Computed values

crystal	system	theory	remark	result
InGaZnO<sub>4</sub> with an amorphous structure	In atom (bonded to 4 O and 1 H; to 5 O without the defect; 1.82 Å from the defect) at an O vacancy holding two H (charge +2; as one H on metal and a hydroxyl; the missing O was bonded to 3 In and 1 Zn; nearest metals In at 1.8 Å, Zn at 2.0 Å, In at 2.4 Å, In at 2.6 Å and Ga at 3.5 Å)	HSE06 on r2SCAN geometries	such values missed their lab check, which had only other elements; a learned potential made the glass; includes a lasting rearrangement of the glass	¹¹⁵In quadrupole coupling C_Q (eQV_zz/h) -87 MHz
amorphous oxide of In and Ga in the atomic ratio 3:1	In atom (bonded to 5 O; 3.92 Å from the defect) at an O vacancy holding one H (charge +1; as H on metal; the missing O was bonded to 3 In and 1 Ga; nearest metals Ga at 1.7 Å, In at 2.2 Å, In at 2.5 Å, Ga at 3.3 Å and In at 3.4 Å)	r²SCAN	such values missed their lab check, which had only other elements; a learned potential made the glass; the sign means little, as η is near 1	¹¹⁵In quadrupole coupling C_Q (eQV_zz/h) 151 MHz; EFG asymmetry parameter η 0.95
amorphous In-Zn oxide (In:Zn = 1:1)	In atom (bonded to 5 O; 3.78 Å from the defect) at an O vacancy holding one H (charge +1; as H on metal; the missing O was bonded to 3 In and 1 Zn; nearest metals Zn at 1.9 Å, In at 2.2 Å, In at 2.6 Å, In at 2.7 Å and Zn at 2.7 Å)	LAK on r2SCAN geometries	such values missed their lab check, which had only other elements; a learned potential made the glass; the sign means little, as η is near 1	¹¹⁵In quadrupole coupling C_Q (eQV_zz/h) 220 MHz
amorphous oxide of In and Ga in the atomic ratio 2:1	In atom (with a share of the trapped electrons; neighbours O at 2.10, 2.14, 2.16 and 2.32 Å; nearest metal In at 2.79 Å; 2.38 Å from the defect) at interstitial H (charge -1; as a hydroxyl; nearest metals Ga at 2.4 Å, In at 2.4 Å, Ga at 2.4 Å, In at 2.7 Å and Ga at 2.7 Å)	LAK on r2SCAN geometries	such values missed their lab check, which had only other elements; a learned potential made the glass; the structure isn't a minimum in HSE06; metals trap two of the electrons, and in HSE06 such forms are almost never as stable as charge +1	¹¹⁵In quadrupole coupling C_Q (eQV_zz/h) 370 MHz; EFG asymmetry parameter η 0.34
amorphous In-Ga-Zn oxide (In:Ga:Zn = 10:1:1)	In atom (bonded to 6 O at 2.11 to 2.62 Å), defect-free, quenched sample 3	HSE06 on r2SCAN geometries	such values missed their lab check, which had only other elements; a learned potential made the glass; the sign means little, as η is near 1	¹¹⁵In quadrupole coupling C_Q (eQV_zz/h) -127 MHz
amorphous In-Zn oxide (In:Zn = 2:1)	In atom (bonded to 6 O; 2.59 Å from the defect) at interstitial H (charge -1; as a hydroxyl; nearest metals Zn at 2.5 Å, Zn at 2.6 Å, In at 2.6 Å, In at 2.6 Å and In at 2.8 Å)	LAK on r2SCAN geometries	such values missed their lab check, which had only other elements; a learned potential made the glass; it may ionize in a larger cell; metals trap two of the electrons, and in HSE06 such forms are almost never as stable as charge +1; includes a lasting rearrangement of the glass	¹¹⁵In quadrupole coupling C_Q (eQV_zz/h) -314 MHz
amorphous In-Ga-Zn oxide (In:Ga:Zn = 4:2:3)	In atom (with a share of the trapped electrons; neighbours O at 2.10, 2.15, 2.17 and 2.29 Å; nearest metal Zn at 3.18 Å; 3.62 Å from the defect) at interstitial H (charge -1; as a hydroxyl; nearest metals Zn at 2.3 Å, Zn at 2.5 Å, Zn at 2.7 Å, In at 2.7 Å and In at 2.8 Å)	LAK on r2SCAN geometries	such values missed their lab check, which had only other elements; a learned potential made the glass; it may ionize in a larger cell; metals trap two of the electrons, and in HSE06 such forms are almost never as stable as charge +1	¹¹⁵In quadrupole coupling C_Q (eQV_zz/h) 257 MHz; EFG asymmetry parameter η 0.49
amorphous oxide with a metal composition of In:Ga:Zn = 2:1:1	In atom (with a share of the trapped electrons; neighbours O at 2.10, 2.27 and 2.53 Å; nearest metal Zn at 2.60 Å; 3.08 Å from the defect) at interstitial H (charge -1; as a hydroxyl; nearest metals In at 2.6 Å, In at 2.6 Å, Ga at 2.6 Å, In at 3.0 Å and In at 3.1 Å)	HSE06 on r2SCAN geometries	such values missed their lab check, which had only other elements; a learned potential made the glass; it may ionize in a larger cell; metals trap two of the electrons, and in HSE06 such forms are almost never as stable as charge +1; includes a lasting rearrangement of the glass	¹¹⁵In quadrupole coupling C_Q (eQV_zz/h) -414 MHz; EFG asymmetry parameter η 0.34
amorphous oxide with a metal composition of In:Ga:Zn = 3:1:2	In atom (bonded to 5 O; to 6 O without the defect; 3.42 Å from the defect) at interstitial H (charge +1; as a hydroxyl; nearest metals In at 2.6 Å, In at 2.6 Å, In at 2.7 Å, Ga at 2.8 Å and Ga at 2.9 Å)	HSE06 on r2SCAN geometries	such values missed their lab check, which had only other elements; a learned potential made the glass	¹¹⁵In quadrupole coupling C_Q (eQV_zz/h) 232 MHz
amorphous In-Ga-Zn oxide (In:Ga:Zn = 5:1:6)	In atom (neighbours O at 2.05, 2.13, 2.14, 2.18 and 2.19 Å; nearest metal Ga at 3.05 Å; 3.72 Å from the defect) at interstitial H (charge +1; as a hydroxyl; nearest metals Zn at 2.4 Å, Zn at 2.4 Å, In at 2.5 Å, Zn at 2.8 Å and In at 2.9 Å)	HSE06 on r2SCAN geometries	such values missed their lab check, which had only other elements; a learned potential made the glass	¹¹⁵In quadrupole coupling C_Q (eQV_zz/h) -134 MHz; EFG asymmetry parameter η 0.42
amorphous oxide with a metal composition of In:Ga:Zn = 1:1:4	In atom (bonded to 6 O; 3.33 Å from the defect) at an O vacancy holding one H (charge -1; as H on metal; the missing O was bonded to 1 In, 1 Ga and 1 Zn; nearest metals Ga at 2.0 Å, In at 2.1 Å, Zn at 2.4 Å, In at 3.2 Å and Zn at 3.5 Å)	LAK on r2SCAN geometries	such values missed their lab check, which had only other elements; a learned potential made the glass; it may ionize in a larger cell; metals trap two of the electrons, and in HSE06 such forms are almost never as stable as charge +1	¹¹⁵In quadrupole coupling C_Q (eQV_zz/h) -237 MHz
amorphous In-Ga oxide (In:Ga = 1:5)	In atom (bonded to 6 O; to 5 O without the defect; 4.00 Å from the defect) at an O vacancy holding one H (charge +1; as H on metal; the missing O was bonded to 3 Ga; nearest metals Ga at 2.0 Å, Ga at 2.2 Å, Ga at 2.7 Å, Ga at 3.0 Å and Ga at 3.3 Å)	LAK on r2SCAN geometries	such values missed their lab check, which had only other elements; a learned potential made the glass; includes a lasting rearrangement of the glass	¹¹⁵In quadrupole coupling C_Q (eQV_zz/h) 211 MHz
amorphous In-Ga-Zn oxide (In:Ga:Zn = 3:1:1)	In atom (bonded to 6 O; 2.76 Å from the defect) at interstitial H (charge -1; as a hydroxyl; nearest metals Ga at 2.3 Å, In at 2.5 Å, In at 2.5 Å, In at 2.8 Å and Ga at 2.9 Å)	HSE06 on r2SCAN geometries	such values missed their lab check, which had only other elements; a learned potential made the glass; it may ionize in a larger cell; metals trap two of the electrons, and in HSE06 such forms are almost never as stable as charge +1; includes a lasting rearrangement of the glass	¹¹⁵In quadrupole coupling C_Q (eQV_zz/h) -284 MHz
amorphous oxide of In and Zn in the atomic ratio 1:2	In atom (bonded to 5 O; 2.72 Å from the defect) at an O vacancy holding one H (charge +1; as H on metal; the missing O was bonded to 3 In and 1 Zn; nearest metals Zn at 2.1 Å, In at 2.1 Å, In at 2.6 Å, In at 3.1 Å and In at 3.2 Å)	HSE06 on r2SCAN geometries	such values missed their lab check, which had only other elements; a learned potential made the glass	¹¹⁵In quadrupole coupling C_Q (eQV_zz/h) 197 MHz
amorphous oxide of In and Ga in the atomic ratio 1:1	In atom (bonded to 6 O at 2.16 to 2.33 Å), defect-free quenched configuration #2	LAK on r2SCAN geometries	such values missed their lab check, which had only other elements; a learned potential made the glass	¹¹⁵In quadrupole coupling C_Q (eQV_zz/h) 42 MHz
amorphous oxide with a metal composition of In:Ga:Zn = 1:4:1	In atom (bonded to 5 O; 3.08 Å from the defect) at an O vacancy holding one H (charge -1; as H on metal; the missing O was bonded to 3 Ga; nearest metals Ga at 1.5 Å, Ga at 1.6 Å, Ga at 2.1 Å, Ga at 2.7 Å and Ga at 3.4 Å)	LAK on r2SCAN geometries	such values missed their lab check, which had only other elements; a learned potential made the glass; metals trap two of the electrons, and in HSE06 such forms are almost never as stable as charge +1	¹¹⁵In quadrupole coupling C_Q (eQV_zz/h) 289 MHz
amorphous oxide with a metal composition of In:Ga:Zn = 2:1:2	In atom (bonded to 5 O at 2.06 to 2.34 Å), defect-free quenched configuration #4	LAK on r2SCAN geometries	such values missed their lab check, which had only other elements; a learned potential made the glass	¹¹⁵In quadrupole coupling C_Q (eQV_zz/h) -188 MHz
amorphous In-Ga-Zn oxide (In:Ga:Zn = 5:1:3)	In atom (bonded to 6 O at 2.12 to 2.58 Å), defect-free, quenched sample 3	HSE06 on r2SCAN geometries	such values missed their lab check, which had only other elements; a learned potential made the glass	¹¹⁵In quadrupole coupling C_Q (eQV_zz/h) 187 MHz
amorphous In2O3	In atom (bonded to 5 O; 3.10 Å from the defect) at interstitial H (charge +1; as a hydroxyl; nearest metals In at 2.6 Å, In at 2.6 Å, In at 2.6 Å, In at 3.1 Å and In at 3.5 Å)	HSE06 on r2SCAN geometries	such values missed their lab check, which had only other elements; a learned potential made the glass	¹¹⁵In quadrupole coupling C_Q (eQV_zz/h) 229 MHz
amorphous In-Ga-Zn oxide (In:Ga:Zn = 2:1:3)	In atom (bonded to 6 O; 3.07 Å from the defect) at interstitial H (charge -1; as H on metal; nearest metals Zn at 1.6 Å, Zn at 1.7 Å, In at 2.9 Å, In at 3.1 Å and Zn at 3.3 Å)	r²SCAN	such values missed their lab check, which had only other elements; a learned potential made the glass; usually not the lowest form at this charge	¹¹⁵In quadrupole coupling C_Q (eQV_zz/h) -85 MHz; EFG asymmetry parameter η 0.61